{"compound": "NaFeP3O9", "space_group": "P-6c2, No. 188", "method": "PBE+U", "largest on-site spin moment [μB]": 3.780}